DFT results

Calculations on a gain peak (mostly the Si-O stretch of O bonded to Hf and Si) in the infrared difference spectrum (after less before, reacting groups only, field normal to the surface, 20 cm-1 line width) of the step O-HfCl3* + H → O-HfCl2* + HCl (earlier: HfCl4 binds at O-H and loses Cl as HCl) on OH-terminated α-cristobalite SiO2(101) with 4.9 single Si-OH groups per nm² (A_cell = 1.6 nm²) with r2SCAN+rVV10 (remark: not checked against measurements; the product may have lower forms) yield an IR intensity gained per cell (single-line equivalent at equal height) of 150 km/mol.